Computed values

- tetragonal LiSc$_2$Ti$_2$N$_5$ (space group P4$_1$), element: Cu: the filling of voids (r²SCAN) Cu atoms taken up per formula unit 1